We ran r2SCAN+rVV10 on Sn_5 cluster on monolayer WSe₂ (most stable configuration found, no reaction with the surface) (remark: this method missed its lab check) and found that its binding energy per atom relative to isolated adatoms (positive = bound) is 1.66 eV, its single-atom removal energy, referenced to an isolated adatom on the surface is 2.22 eV, its binding energy per atom relative to free atoms (positive = bound) is 2.64 eV and its fragmentation energy into adsorbed clusters of 3 and 2 atoms is 3.07 eV.
When a 3-atom Mo cluster on Ru(0001), with a full layer of H in fcc hollows (lowest form found, including any reaction with the surface) is calculated with DFT-PBEsol (remark: the same calculation in r2SCAN+rVV10 missed its lab check; it reacts with the surface, and a lower structure may well be missing), the binding energy per atom relative to isolated adatoms (positive = bound) is 1.50 eV, the energy per atom relative to the bulk metal is 1.08 eV and the binding energy per atom relative to free atoms (positive = bound) is 6.04 eV.
We ran rev-vdW-DF2 on Pt_6 on bare wz-ZnO(101̄0) (most stable configuration found, no reaction with the surface) (remark: the same calculation in r2SCAN+rVV10 missed its lab check; rests on an intact structure that is metastable against reacting with the surface) and found that its binding energy per atom relative to isolated adatoms (positive = bound) is 1.45 eV, its single-atom removal energy, referenced to an isolated adatom on the surface is 2.00 eV, its energy per atom relative to the bulk metal is 1.44 eV, its fragmentation energy into adsorbed clusters of 4 and 2 atoms is 2.96 eV and its fragmentation energy into adsorbed clusters of 3 and 3 atoms is 2.48 eV.
We ran r2SCAN+rVV10 on a 2-atom Ru cluster on Si(111), with one CH3 on each top Si atom (lowest form found, unreacted with the surface) (remark: this method missed its lab check; may include a change of the surface itself; an atom lies within the surface; includes the cost of raising sunken adatoms to the surface; a much lower form may have been missed; rests on an intact structure that is metastable against reacting with the surface) and found that its binding energy per atom relative to isolated adatoms (positive = bound) is -3.16 eV and its single-atom removal energy, referenced to an isolated adatom on the surface is -6.32 eV.
When Ru_2 on H-terminated α-cristobalite SiO₂(101) (Si-H density 4.9 nm⁻²) (lowest-energy configuration found, surface reaction allowed) is calculated with HSE06+D3(BJ)//r2SCAN+rVV10 (remark: the same calculation in r2SCAN+rVV10 missed its lab check; it reacts with the surface, and a lower structure may well be missing), the binding energy per atom relative to isolated adatoms (positive = bound) is 0.95 eV and the binding energy per atom relative to free atoms (positive = bound) is 2.91 eV.
We ran r2SCAN+rVV10 on Ta4 cluster on Ti(0001) (most stable configuration found, no reaction with the surface) (remark: this method missed its lab check; the slab's magnetism may be an artefact) and found that its binding energy per atom relative to isolated adatoms (positive = bound) is 1.13 eV, its single-atom removal energy, referenced to an isolated adatom on the surface is 1.38 eV, its energy per atom relative to the bulk metal is 1.23 eV, its binding energy per atom relative to free atoms (positive = bound) is 7.08 eV and its fragmentation energy into adsorbed clusters of 2 and 2 atoms is 2.81 eV.
When W4 cluster on Cu(111) (most stable configuration found, no reaction with the surface) is calculated with DFT-PBEsol (remark: the same calculation in r2SCAN+rVV10 missed its lab check; rests on an intact structure that is metastable against reacting with the surface), the binding energy per atom relative to isolated adatoms (positive = bound) is 2.90 eV, the single-atom removal energy, referenced to an isolated adatom on the surface is 3.55 eV, the energy per atom relative to the bulk metal is 2.67 eV, the binding energy per atom relative to free atoms (positive = bound) is 6.47 eV and the fragmentation energy into adsorbed clusters of 2 and 2 atoms is 3.91 eV.
We ran DFT-PBEsol on a 5-atom Sb cluster on Mo(110) (lowest form found, unreacted with the surface) (remark: the same calculation in r2SCAN+rVV10 missed its lab check; a much lower form may have been missed; a larger cell may hold a lower, longer shape) and found that its binding energy per atom relative to isolated adatoms (positive = bound) is -0.15 eV, its single-atom removal energy, referenced to an isolated adatom on the surface is 0.01 eV, its binding energy per atom relative to free atoms (positive = bound) is 4.88 eV and its fragmentation energy into adsorbed clusters of 3 and 2 atoms is -0.27 eV.
We ran rev-vdW-DF2 on a cluster of 3 Au atoms on a single layer of 1T-HfS₂ (most stable configuration found, no reaction with the surface) (remark: the same calculation in r2SCAN+rVV10 missed its lab check; rests on an intact structure that is metastable against reacting with the surface) and found that its binding energy per atom relative to isolated adatoms (positive = bound) is 0.90 eV and its single-atom removal energy, referenced to an isolated adatom on the surface is 1.35 eV.
When Mo_2 supported on β-Si₃N₄ (101̄0) with 4.5 NH₂ per nm² and 4.5 NH per nm² (most stable configuration found, no reaction with the surface) is calculated with rev-vdW-DF2 (remark: the same calculation in r2SCAN+rVV10 missed its lab check; may include a change of the surface itself; rests on an intact structure that is metastable against reacting with the surface), the binding energy per atom relative to isolated adatoms (positive = bound) is 2.35 eV and the single-atom removal energy, referenced to an isolated adatom on the surface is 4.70 eV.
When an adsorbed palladium cluster of 4 atoms on the clean Ti-terminated TiN(111) surface (most stable configuration found, no reaction with the surface) is calculated with r2SCAN+rVV10 (remark: this method missed its lab check; a larger cell may hold a lower, longer shape; the program warned about an electronic state; the slab's magnetism may be an artefact), the binding energy per atom relative to isolated adatoms (positive = bound) is 0.15 eV and the single-atom removal energy, referenced to an isolated adatom on the surface is 0.24 eV.
When Ni5 cluster on Al(111) (most stable configuration found, no reaction with the surface) is calculated with r2SCAN+rVV10 (remark: this method missed its lab check; rests on an intact structure that is metastable against reacting with the surface), the binding energy per atom relative to isolated adatoms (positive = bound) is 0.51 eV, the energy per atom relative to the bulk metal is 0.47 eV, the binding energy per atom relative to free atoms (positive = bound) is 4.37 eV and the fragmentation energy into adsorbed clusters of 3 and 2 atoms is 0.89 eV.
When a 3-atom Au cluster on bare α-Al2O3(0001) (lowest form found, unreacted with the surface) is calculated with rev-vdW-DF2 (remark: the same calculation in r2SCAN+rVV10 missed its lab check; the flat form isn't level), the binding energy per atom relative to isolated adatoms (positive = bound) is 1.11 eV, the single-atom removal energy, referenced to an isolated adatom on the surface is 1.21 eV, the energy per atom relative to the bulk metal is 1.25 eV and the binding energy per atom relative to free atoms (positive = bound) is 2.12 eV.
When a 3-atom Ni cluster on the bare m-HfO₂(1̄11) surface (most stable configuration found, no reaction with the surface) is calculated with rev-vdW-DF2 (remark: the same calculation in r2SCAN+rVV10 missed its lab check; rests on an intact structure that is metastable against reacting with the surface), the binding energy per atom relative to isolated adatoms (positive = bound) is 1.08 eV and the single-atom removal energy, referenced to an isolated adatom on the surface is 1.51 eV.
When a 2-atom Cu cluster on bare TiC(100) (lowest form found, unreacted with the surface) is calculated with RPBE (remark: the same calculation in r2SCAN+rVV10 missed its lab check), the binding energy per atom relative to isolated adatoms (positive = bound) is 0.30 eV, the single-atom removal energy, referenced to an isolated adatom on the surface is 0.60 eV, the energy per atom relative to the bulk metal is 0.94 eV and the binding energy per atom relative to free atoms (positive = bound) is 2.10 eV.
We ran DFT-PBEsol on Mo_5 on tetragonal W₂N (β-Mo₂N type), clean (001) surface (most stable configuration found, no reaction with the surface) (remark: the same calculation in r2SCAN+rVV10 missed its lab check; rests on an intact structure that is metastable against reacting with the surface; the surface is metastable, as it has a lower form) and found that its binding energy per atom relative to isolated adatoms (positive = bound) is 0.73 eV, its single-atom removal energy, referenced to an isolated adatom on the surface is 0.79 eV, its energy per atom relative to the bulk metal is 1.15 eV, its binding energy per atom relative to free atoms (positive = bound) is 5.97 eV and its fragmentation energy into adsorbed clusters of 3 and 2 atoms is 1.66 eV.
We ran DFT-PBEsol on a 2-atom Cu cluster on bare C54-TiSi2(001) (lowest-energy configuration found, surface reaction allowed) (remark: the same calculation in r2SCAN+rVV10 missed its lab check; may include a change of the surface itself; it reacts with the surface, and a lower structure may well be missing; the thin slab distorts; the surface is metastable, as it has a lower form) and found that its binding energy per atom relative to isolated adatoms (positive = bound) is -0.14 eV.
When a 5-atom Ag cluster on monolayer h-BN (lowest form found, unreacted with the surface) is calculated with DFT-PBEsol (remark: the same calculation in r2SCAN+rVV10 missed its lab check; the program warned about an electronic state), the binding energy per atom relative to isolated adatoms (positive = bound) is 1.39 eV, the single-atom removal energy, referenced to an isolated adatom on the surface is 1.54 eV, the energy per atom relative to the bulk metal is 1.57 eV, the binding energy per atom relative to free atoms (positive = bound) is 1.52 eV and the fragmentation energy into adsorbed clusters of 3 and 2 atoms is 1.61 eV.
We ran r2SCAN+rVV10 on W_6 cluster on monolayer WS₂ (most stable configuration found, no reaction with the surface) (remark: this method missed its lab check) and found that its binding energy per atom relative to isolated adatoms (positive = bound) is 3.56 eV, its energy per atom relative to the bulk metal is 3.37 eV and its binding energy per atom relative to free atoms (positive = bound) is 4.98 eV.
We ran RPBE on a cluster of 2 Mo atoms on the bare TaC(100) surface (most stable configuration found, no reaction with the surface) (remark: the same calculation in r2SCAN+rVV10 missed its lab check) and found that its binding energy per atom relative to isolated adatoms (positive = bound) is 0.98 eV, its single-atom removal energy, referenced to an isolated adatom on the surface is 1.96 eV, its energy per atom relative to the bulk metal is 1.87 eV and its binding energy per atom relative to free atoms (positive = bound) is 3.78 eV.
We ran DFT-PBEsol on Rh4 cluster on W(110) (most stable configuration found, no reaction with the surface) (remark: the same calculation in r2SCAN+rVV10 missed its lab check) and found that its binding energy per atom relative to isolated adatoms (positive = bound) is 0.17 eV, its single-atom removal energy, referenced to an isolated adatom on the surface is 0.32 eV, its energy per atom relative to the bulk metal is -0.58 eV, its binding energy per atom relative to free atoms (positive = bound) is 7.25 eV and its fragmentation energy into adsorbed clusters of 2 and 2 atoms is 0.51 eV.
We ran HSE06+D3(BJ)//r2SCAN+rVV10 on a cluster of 2 Ir atoms on the bare MgO(100) surface (most stable configuration found, no reaction with the surface) (remark: the same calculation in r2SCAN+rVV10 missed its lab check) and found that its binding energy per atom relative to isolated adatoms (positive = bound) is 1.04 eV, its single-atom removal energy, referenced to an isolated adatom on the surface is 2.08 eV and its binding energy per atom relative to free atoms (positive = bound) is 3.10 eV.
When a 2-atom Cu cluster on bare hexagonal La2O3(0001) (most stable configuration found, no reaction with the surface) is calculated with HSE06+D3(BJ)//r2SCAN+rVV10 (remark: the same calculation in r2SCAN+rVV10 missed its lab check), the binding energy per atom relative to isolated adatoms (positive = bound) is 0.77 eV, the single-atom removal energy, referenced to an isolated adatom on the surface is 1.55 eV and the binding energy per atom relative to free atoms (positive = bound) is 1.88 eV.
We ran r2SCAN+rVV10 on a cluster of 4 Ag atoms on the bare GaAs(110) surface (most stable configuration found, no reaction with the surface) (remark: this method missed its lab check; the flat form isn't level) and found that its binding energy per atom relative to isolated adatoms (positive = bound) is 0.53 eV, its energy per atom relative to the bulk metal is 0.77 eV, its binding energy per atom relative to free atoms (positive = bound) is 2.40 eV and its fragmentation energy into adsorbed clusters of 2 and 2 atoms is 0.26 eV.
When a 2-atom Pt cluster on bare β-Mo₂N(001) (most stable configuration found, no reaction with the surface) is calculated with DFT-PBEsol (remark: the same calculation in r2SCAN+rVV10 missed its lab check; rests on an intact structure that is metastable against reacting with the surface; the flat form may be barely stable, or a saddle), the binding energy per atom relative to isolated adatoms (positive = bound) is -0.80 eV, the single-atom removal energy, referenced to an isolated adatom on the surface is -1.59 eV and the energy per atom relative to the bulk metal is 0.78 eV.
When a 4-atom Co cluster on bare θ-TaN(0001), ending in Ta (lowest form found, unreacted with the surface) is calculated with RPBE (remark: the same calculation in r2SCAN+rVV10 missed its lab check; its magnetic state differs between methods), the binding energy per atom relative to isolated adatoms (positive = bound) is -0.06 eV, the single-atom removal energy, referenced to an isolated adatom on the surface is -0.12 eV, the energy per atom relative to the bulk metal is -0.02 eV, the binding energy per atom relative to free atoms (positive = bound) is 4.37 eV and the fragmentation energy into adsorbed clusters of 2 and 2 atoms is -0.06 eV.
When a cluster of 3 Al atoms on the bare InP(110) surface (most stable configuration found, no reaction with the surface) is calculated with r2SCAN+rVV10 (remark: this method missed its lab check; may include a change of the surface itself; the flat form isn't level), the binding energy per atom relative to isolated adatoms (positive = bound) is 0.29 eV, the single-atom removal energy, referenced to an isolated adatom on the surface is 0.64 eV, the energy per atom relative to the bulk metal is 0.86 eV and the binding energy per atom relative to free atoms (positive = bound) is 2.88 eV.
When Mo4 cluster on Rh(111) (most stable configuration found, no reaction with the surface) is calculated with RPBE (remark: the same calculation in r2SCAN+rVV10 missed its lab check; rests on an intact structure that is metastable against reacting with the surface), the binding energy per atom relative to isolated adatoms (positive = bound) is 0.34 eV, the single-atom removal energy, referenced to an isolated adatom on the surface is 0.43 eV, the energy per atom relative to the bulk metal is 0.98 eV, the binding energy per atom relative to free atoms (positive = bound) is 4.67 eV and the fragmentation energy into adsorbed clusters of 2 and 2 atoms is 1.34 eV.
When Ir_6 cluster on monolayer MoSe₂ (most stable configuration found, no reaction with the surface) is calculated with rev-vdW-DF2 (remark: the same calculation in r2SCAN+rVV10 missed its lab check; rests on an intact structure that is metastable against reacting with the surface), the binding energy per atom relative to isolated adatoms (positive = bound) is 1.81 eV, the single-atom removal energy, referenced to an isolated adatom on the surface is 2.66 eV and the fragmentation energy into adsorbed clusters of 4 and 2 atoms is 4.64 eV.
When a 3-atom Ir cluster on monolayer MoS2 (lowest form found, unreacted with the surface) is calculated with r2SCAN+rVV10 (remark: this method missed its lab check; rests on an intact structure that is metastable against reacting with the surface), the binding energy per atom relative to isolated adatoms (positive = bound) is 1.00 eV, the single-atom removal energy, referenced to an isolated adatom on the surface is 1.79 eV, the energy per atom relative to the bulk metal is 3.39 eV and the binding energy per atom relative to free atoms (positive = bound) is 4.19 eV.
We ran RPBE on Ni5 cluster on Ta(110) (most stable configuration found, no reaction with the surface) (remark: the same calculation in r2SCAN+rVV10 missed its lab check) and found that its binding energy per atom relative to isolated adatoms (positive = bound) is 0.04 eV, its single-atom removal energy, referenced to an isolated adatom on the surface is 0.05 eV, its energy per atom relative to the bulk metal is -0.45 eV, its binding energy per atom relative to free atoms (positive = bound) is 4.58 eV and its fragmentation energy into adsorbed clusters of 3 and 2 atoms is 0.10 eV.
When a cluster of 4 silver atoms on a (0001)-oriented 4H-SiC substrate passivated with one H per uppermost Si atom (most stable configuration found, no reaction with the surface) is calculated with DFT-PBEsol (remark: the same calculation in r2SCAN+rVV10 missed its lab check), the binding energy per atom relative to isolated adatoms (positive = bound) is 1.14 eV, the single-atom removal energy, referenced to an isolated adatom on the surface is 1.75 eV, the energy per atom relative to the bulk metal is 1.54 eV, the binding energy per atom relative to free atoms (positive = bound) is 1.55 eV and the fragmentation energy into adsorbed clusters of 2 and 2 atoms is 1.06 eV.